Calculated properties

Within r2SCAN+U, K4Co3FeO8 in P1 is found to have a calculated density of 3.49 g/cm³ and an energy relative to competing phases of 26 meV per atom.